Calculated properties

TASK on r²SCAN geometries predicts that heavily doped GaAs (F-43m) with 1.56% substitution of Ga by Sc ([Sc] = 3.4×10²⁰ cm⁻³) (periodically repeated neutral dopants, lattice constants fixed at the undoped r2SCAN values, no SOC) (remark: not checked against measurements) has a calculated band gap Eg of the undoped host of 1.543 eV and a calculated gap between occupied and unoccupied bands of the doped supercell at the sampled k-points of 1.599 eV.
r²SCAN gives decohesion at a (001) layer of hafnium atoms substituting for molybdenum in tetragonal molybdenum disilicide (MoSi₂) (space group I4/mmm, tetragonal) (C11b-type structure, Hf coverage 2.44 nm⁻² (1 per 4 in-plane primitive cells), neutral supercell, cut across a 1.33 Å interplanar gap, both faces Si-terminated) (remark: not checked against measurements) a change in work of separation per Hf solute atom vs. the undoped crystal, without surface relaxation of -0.70 eV, a peak tensile stress in unrelaxed cleavage of 33.7 GPa and a peak traction change Δσ_max/σ_max,0 relative to the pure crystal of -4.8 %.
r²SCAN gives an O atom (bonded to 3 In and 1 Ga; 3.59 Å from the defect) at an O vacancy (charge 0; the missing O was bonded to 2 In and 2 Ga; nearest metals In at 2.0 Å, Ga at 2.0 Å, Ga at 2.4 Å, In at 2.9 Å and In at 3.4 Å) in non-crystalline In-Ga oxide of metal composition In:Ga = 1:1 (remark: such values missed their lab check; a learned potential made the glass) an oxygen-17 quadrupolar coupling C_Q of -2.38 MHz and an EFG asymmetry parameter η of 0.58.
harmonic transition-state theory on r²SCAN+rVV10//rev-vdW-DF2 predicts that the surface reaction N₂H₄(ads) → 2 NH₂(ads) on Ir(211) with 1.6 preadsorbed acetylacetonate ligands per nm² (1.82 nm² cell, acac: acetylacetonate) (remark: the same calculation in rev-vdW-DF2 missed its lab check on clean surfaces' barriers; the layer has a lower arrangement that the search missed; the layer rearranges into a higher form than its reference, and a lower one may exist; the search may have missed a lower arrangement of the layer) has a log10 of the reverse rate constant in s⁻¹ at 300 °C, per site at unit coverages of -10.9.
HSE predicts that the Oᵢ-Oᵢ complex in cubic yttria (space group Ia-3, cubic) (charge +1, spin 1/2, about C1 symmetry, nucleus: O with 1 O at 1.32 Å and 2 Y at 2.30 to 2.32 Å, part of the defect and with the most spin) has an isotropic hyperfine parameter a for ¹⁷O of -47.8 MHz, a uniaxial hyperfine constant b of the oxygen-17 nucleus (A∥ = a + 2b) of -96.5 MHz, an oxygen-17 quadrupole coupling constant (QCC) of 15.1 MHz, an EFG asymmetry parameter η of 0.78, a spin-up minus spin-down electron count in the atom's Voronoi cell of 0.546 electrons and a s-orbital spin population in the atom's PAW sphere of 0.009 electrons.
DD-PBE0 on HSE06 geometries gives the Hf_La-Hᵢ complex in A-type lanthana (charge -1, spin 1/2, about Cs symmetry, nucleus: La with 7 O at 2.32 to 2.79 Å, 3.86 Å from the atom with the most spin, mean of 2 alike) (remark: a lower, rearranged state exists; the cell is far too small for this state) a spin-up minus spin-down electron count in the atom's Voronoi cell of 0.005 electrons.
HISS gives amorphous gallium zinc oxide (1:5 Ga:Zn) with one O replaced by Cl (O site, originally CN = 3 with r(O–Ga) = 1.80, 1.82 Å and r(O–Zn) = 1.96 Å) (remark: a learned potential made the glass; not checked against measurements; one site in one model; includes a lasting rearrangement of the glass) a Fermi level, counted upwards from the conduction band minimum, at which the ion takes two electrons and parts into a neutral O vacancy and a distant ion (charge +1) of 0.22 eV.
PBEsol on HSE06 geometries gives the Ca_Hf-Ta_Hf complex in monoclinic hafnia (charge -2, spin 1/2, about C1 symmetry, nucleus: O with 1 Hf at 1.98 Å, 1 Ta at 1.99 Å and 1 Ca at 2.33 Å, 1.99 Å from the atom with the most spin) (remark: the sign means little, as η is near 1) an oxygen-17 quadrupole coupling constant (QCC) of -1.57 MHz.
r²SCAN predicts that As substituting for Si at the coincidence interface of tetragonal MoSi₂(110) with bcc Ta(110) (one solute per 1.06 nm² of interface, lattice-matched at 3:7 surface cells with a 24.7° twist, mismatch strain of 1.4% and -3.1% taken up by Ta) (remark: not checked against measurements; an idealized interface, with no sites tried inside the Ta; the conductor would break within itself first) has a free-surface segregation energy (substitutional, bulk MoSi₂ reference, solute on the MoSi₂ fracture face, negative = binding) of -0.87 eV.
r²SCAN predicts that the La_Ca-Fᵢ complex in cubic calcium fluoride (CaF₂) (space group Fm-3m, cubic) (global-minimum configuration found for each charge state) (remark: not checked against measurements) has a (1+/0) CTL above the VBM of 0.27 eV, a rate of change with pressure of ET − EV for the (+1/0) level of -11 meV/GPa and a pressure coefficient of the energy separation from the (+1/0) level up to the CBM of 78 meV/GPa.
DLPNO-CCSD(T)/CBS//B3LYP-D4 plus ωB97M-V/SMD solvation predicts that Si-Si bond cleavage in SiF₃-SiH₂PH₂ by OH⁻ in aqueous solution (P-doped Si cluster model) (3 additional explicit H₂O, etchant at 1 mol L⁻¹, associative reaction path) (remark: this method missed its lab check) has a largest free energy barrier at 25 °C measured from the reactants or any preceding minimum of 70.1 kJ mol⁻¹ and a log10 of the Eyring rate constant per bond (s⁻¹) at 25 °C and 1 M etchant of 0.5.
r²SCAN+rVV10 predicts that wurtzite ZnO with Mn on 16.7% of the cation sites (stress-free, one quasi-random Zn40Mn8O48 cell, lowest unconstrained path found for polarization reversal in 48 formula units) (remark: not checked against measurements; a structure has almost no gap, so the k-mesh may be too coarse; an electronic state is unsure) has an energy barrier for polarization reversal of 63.7 meV per formula unit.
r²SCAN molecular dynamics predicts that the recoil ejection of Cl from the surface of initially clean NiAl(110) surface with Cl added to a coverage of 4.3 × 10¹⁴ cm⁻² (kick along the outward normal to the Cl atom, which has 1 Cl-Ni and 1 Cl-Al bonds to the surface and is outermost, 0.92 nm² cell at 0 K, one trajectory after a recoil of 4.006 eV) has a ΔE_pot(t = 13.01 fs) of 0.69 eV, a ΔE_pot(t = 24.18 fs) of 1.38 eV, a ΔE_pot(t = 39.81 fs) of 2.08 eV, a ΔE_pot(t = 55.18 fs) of 2.56 eV, a ΔE_pot(t = 76.79 fs) of 2.94 eV and a ΔE_pot(t = 100.16 fs) of 3.01 eV.
PBEsol on r²SCAN geometries gives Cd migration by the vacancy mechanism in NiSi2 (space group Fm-3m) (on Si's site, paired with a vacancy of Si) (remark: the same calculation in r2SCAN missed its lab check; an upper bound) an activation energy of diffusion at a fixed vacancy concentration of 1.29 eV.
LC-ωPBE-D3(BJ)/SMD//B3LYP-D4 predicts that aqueous-phase scission of the tungsten–oxygen bond in WO₂(OH)-OWO₂OH (a molecular model for WO₃) by the F⁻ ion (explicit solvation by 2 further H2O, 1 mol dm⁻³ etchant, mechanism in which the metal first coordinates the new ligand) (remark: this method missed its lab check; the metal has fewer neighbors than in many solids, so may react far more easily than its film; the metal may hold too few waters; ωB97M-V's barriers on metals are below measured ones; forms with a further bridge, which can be much lower, were left out) has a largest free energy barrier at 25 °C measured from the reactants or any preceding minimum of 35.4 kJ mol⁻¹ and a log10 of the Eyring rate constant per bond (s⁻¹) at 25 °C and 1 M etchant of 6.6.
RPBE on r²SCAN geometries predicts that Rh_C in cubic titanium carbide (TiC) (space group Fm-3m, cubic) (Δμi ≤ 0 and vacancy E_f ≥ 0 as the only bounds on the rich limits, no limits from other compounds) (remark: not checked against measurements) has a solution energy of Rh under Ti-rich conditions, relative to bulk Rh of 4.26 eV and a solution energy of Rh under C-rich conditions, relative to bulk Rh of 4.76 eV.
r²SCAN+rVV10 gives adsorbed NH₂ on bare Ru(10-10) (1.09 intact molecules per nm²) a net atoms-in-molecules (Bader) charge on the adsorbate of -0.35 e, a work function shift upon adsorption of -0.41 eV and an absolute net spin population of the adsorbate from Hirshfeld analysis of 0.00 Bohr magnetons.
LAK on r²SCAN geometries gives a Ga atom (bonded to 5 O; 3.31 Å from the defect) at an O vacancy holding one H (charge +1; as H on metal; the missing O was bonded to 3 Ga; nearest metals Ga at 1.9 Å, Ga at 2.2 Å, Ga at 2.6 Å, Ga at 2.7 Å and Ga at 2.9 Å) in Ga₂O₃ (amorphous) (remark: such values missed their lab check; a learned potential made the glass) a C_Q(⁷¹Ga) of 10.4 MHz.
LAK on r²SCAN geometries predicts that an O atom (bonded to 3 In and 1 Ga at 1.88 to 2.33 Å) in non-crystalline In-Ga oxide of metal composition In:Ga = 2:1 (sample 5, generated by quenching, no defect introduced) (remark: such values missed their lab check; a learned potential made the glass) has an oxygen-17 quadrupolar coupling C_Q of 2.09 MHz.
RPBE//rev-vdW-DF2 predicts that the reaction CH3CH(CH3)NCHCH* → CH3CH(CH3)N* + C2H2* on Al-terminated Ni2Al3(10-11) has an activation energy (Ea) relative to the adsorbed reactant state of 1.57 eV.
HSE predicts that N_Se in rhombohedral bismuth(III) selenide (6c site, 3-fold coordinated by bismuth, average site–Bi distance 2.85 Å) has a distance between N and its nearest neighbor Se in the +5 charge state of 1.70 Å, a displacement of N from the lattice site in charge state +5 of 0.80 Å, a distance between N and its nearest neighbor Bi in the -1 charge state of 2.22 Å and a displacement of N from the lattice site in charge state -1 of 0.74 Å.
r²SCAN+rVV10 gives GaN(10-10), with one OH on each top Ga and one H on each top N, after replacing 4.1 OH per nm² by Cl (0.99 nm² cell) a valence band maximum of the slab's upper half relative to vacuum of -7.41 eV and a LUMO level of the upper half of the slab relative to vacuum of -4.51 eV.
PBE0-D3(BJ)/SMD//B3LYP-D4 predicts that aqueous-phase rupture of the Si-H bond of the Si model Si(SiH₃)₂F-H by OH⁻ accompanied by N(CH₃)₄⁺ (1 M pre-complexed etchant, +3 explicit H2O, associative route) (remark: this method missed its lab check) has a largest free energy barrier at 25 °C measured from the reactants or any preceding minimum of 36.9 kJ mol⁻¹ and a log10 of the per-bond transition state theory rate in s⁻¹ at 25 °C with 1 M preformed etchant complex of 6.3.
LAK on r²SCAN geometries predicts that an O atom (neighbours In at 2.08 Å (which has 6 O), In at 2.10 Å (5 O), In at 2.23 Å (3 O); 2.43 Å from the defect) at an O vacancy with one H 3.1 Å away (charge -1; as H on metal; the missing O was bonded to 3 In; the metals nearest to the vacant site are In at 1.5 Å, In at 2.1 Å, In at 2.4 Å, Zn at 2.4 Å and In at 3.6 Å) in amorphous In-Zn oxide (In:Zn = 2:1) (remark: such values missed their lab check; a learned potential made the glass; it may ionize in a larger cell; metals trap two of the electrons, and in HSE06 such forms are almost never as stable as charge +1; includes a lasting rearrangement of the glass) has an oxygen-17 quadrupolar coupling C_Q of 4.79 MHz and an EFG asymmetry parameter η of 0.28.